Si₀.₅Ge₀.₅(100)-2×1 with 1 ML of Cl (one on every dimer atom), C atom (bonded to 3 H and N; C-N 1.45 Å; one of 6 alike) of intact adsorbed Hf(NMe2)4, surface concentration Γ = 0.82 nm⁻² / r2SCAN on r2SCAN+rVV10 geometries (remark: one random arrangement of the alloy; at best metastable, as a reacted form is lower) / C Bader charge (ground state): 0.37 e / Bader charge on C in the core-hole state, including the charge of the hole: -0.78 e / ΔN_Bader of the adsorbate (core-hole state minus ground state, overestimates charge transfer): 0.13 / spread of initial-state C 1s binding-energy shifts over like sites (maximum minus minimum): 0.27 eV
bare Ta(110) surface, C atom (bonded to 3 H and Si; one of 3 alike) of intact adsorbed SiMe3(NMe2), surface concentration Γ = 0.81 nm⁻² / r2SCAN on r2SCAN+rVV10 geometries (remark: the hole is probably overscreened in this small cell; a charge-transfer final state, so the main line may lie higher) / Bader charge on C in the core-hole state, including the charge of the hole: -1.41 e / ΔN_Bader of the adsorbate (core-hole state minus ground state, overestimates charge transfer): 0.54
amorphous HfO₂ with 6.7 F atoms/nm², C atom (bonded to 2 O) of intact adsorbed CO2, surface concentration Γ = 0.84 nm⁻² / r2SCAN on r2SCAN+rVV10 geometries (remark: one small patch, and a learned potential made the glass; the surface is metastable, as it has a lower form; a bond of the surface opens) / C Bader charge (ground state): 2.27 e
α-cristobalite SiO2(101) with 4.9 single silanols per nm², C atom (in C4H12N2P; bonded to 3 H and N; one of 4 alike) of the adsorbed product of the step O-H* + P(NMe2)3 → O-P(NMe2)2* + HNMe2, coverage 0.61 per nm² / r2SCAN on r2SCAN+rVV10 geometries (remark: the product may have lower forms) / C Bader charge (ground state): 0.37 e / Bader charge on C in the core-hole state, including the charge of the hole: -0.74 e / ΔN_Bader of the adsorbate (core-hole state minus ground state, overestimates charge transfer): 0.09 / spread of initial-state C 1s binding-energy shifts over like sites (maximum minus minimum): 0.25 eV
bare α-Al2O3(0001), C atom (bonded to 3 H and B; C-B 1.61 Å) of intact adsorbed BMe3, coverage 0.73 per nm² / r2SCAN on r2SCAN+rVV10 geometries / C Bader charge (ground state): -0.56 e / Bader charge on C in the core-hole state, including the charge of the hole: -1.30 e / ΔN_Bader of the adsorbate (core-hole state minus ground state, overestimates charge transfer): 0.13
OH-terminated anatase TiO₂(001) (4.7 terminal OH nm⁻²), C atom (bonded to 3 H and O; one of 3 alike) of intact adsorbed Si(nPr)(OMe)3, surface concentration Γ = 0.78 nm⁻² / r2SCAN on r2SCAN+rVV10 geometries (remark: the real surface's full reconstruction is left out) / C Bader charge (ground state): 0.49 e / Bader charge on C in the core-hole state, including the charge of the hole: -0.58 e / ΔN_Bader of the adsorbate (core-hole state minus ground state, overestimates charge transfer): 0.13 / spread of initial-state C 1s binding-energy shifts over like sites (maximum minus minimum): 0.47 eV
clean β-Si₃N₄(0001) surface, C atom (bonded to H and 2 C; C-C 1.38 to 1.42 Å) of intact adsorbed HfCp(NMe2)3, surface concentration Γ = 0.67 nm⁻² / r2SCAN on r2SCAN+rVV10 geometries (remark: the surface is metastable, as it has a lower form; partly dissociated, with a bond stretched by over 18%; at best metastable, as a reacted form is lower) / C Bader charge (ground state): 0.01 e
clean (111)-oriented Cu₂O surface, C atom (in C11H19O2; bonded to 4 C; one of 2 alike) of reacted 2,2,6,6-tetramethyl-3,5-heptanedione (enol) (split into C11H19O2 (on Cu) and H (on O)), surface concentration Γ = 0.81 nm⁻² / r2SCAN on r2SCAN+rVV10 geometries (remark: another termination may be more stable; the surface is metastable, as it has a lower form; includes a rearrangement of the slab; other products may be lower) / C Bader charge (ground state): 0.08 e / Bader charge on C in the core-hole state, including the charge of the hole: -0.98 e / ΔN_Bader of the adsorbate (core-hole state minus ground state, overestimates charge transfer): 0.18
4H-SiC, Tc dopant on a Si site, 4H polytype, charge -1, on the Si site with 4 C at 1.89 to 1.90 Å, atom: C with 3 Si at 1.83 Å and 1 Tc at 2.03 Å, 2.0 Å from the defect / r²SCAN / net Bader charge on C in the ground state: -2.44 e / Bader charge difference Δq of C (defective minus pristine crystal): 0.29 e
hexagonal La₂O₃(0001) hydroxylated to 10.0 OH groups/nm², C atom (bonded to H and 2 O, and to O of the surface) of intact adsorbed HCOOH, surface concentration Γ = 0.83 nm⁻² / r2SCAN on r2SCAN+rVV10 geometries (remark: one of several forms of this termination; the surface is metastable, as it has a lower form; at best metastable, as a reacted form is lower; a bond of the surface opens) / C Bader charge (ground state): 1.61 e